Simulation summary

Crystal & Symmetry & System & Method & Remark & Result \\
\hline
Cu₁₁CaSi & P1̄ & neutral interstitial H atom, 26-atom host supercell & vdW-DF2 & - & DOS within ~0.4 eV of EF 0.301 states/eV per atom \\
HfO2 & P42/nmc & W substituting for Hf, 12.5% W & DFT (PBEsol) & - & theoretical E_gap (HOMO-LUMO) 0.836 eV \\
cubic Laves phase Co₂Zr & - & - & v2-sregTM & - & DOS within ~0.4 eV of EF 1.252 states/eV per atom \\
zirconium diselenide (ZrSe₂) & P6₃mc & 2D sheet, 3L & r2SCAN+D3(BJ) & - & harmonic average of the effective mass of holes over crystal directions 0.204 mₑ \\
Co₇Fe₂Sc₃ & R3̄m & Cu incorporated on the Fe sublattice, 1 of 6 replaced & DFT (PBEsol) & - & substitution energy 0.25 eV \\
MnRuIrGe & F-43m & - & DFT (PBEsol) & - & lowest ω_opt(Γ) (< 0 if imaginary) 162.8 cm⁻¹ \\
(001) CuNi₂ surface & C2/c & 10.1 Å thick film & HSE06 hybrid DFT & doubtful: the cells may be in different spin or electronic states, so their differences needn't come from the stated change & E_vac − EF 4.33 eV \\
(100) ordered Cs₀.₅Rb₀.₅SbS₂ surface & C2 & 15.8 Å thick film & vdW-DF-C09 & - & electron affinity χ 2.21 eV \\